Relaxed structures from a DFT study of the gas-phase insertion SiCl4 + GeH2 → GeH2ClSiCl3

They can include metastable forms and fragments. Learned potentials proposed many of the starting structures.

A free molecule (4 Cl, 1 Ge, 2 H and 1 Si atoms, singlet), relaxed in ωB97X-D3(BJ):
8
pbc="F F F"
Cl 2.054 -0.529 1.611
Ge 0.674 -1.023 0.035
H -0.101 -2.27 0.471
H 1.49 -1.28 -1.236
Si -0.719 0.863 -0.17
Cl -2.086 0.542 -1.644
Cl -1.699 1.198 1.575
Cl 0.386 2.499 -0.642
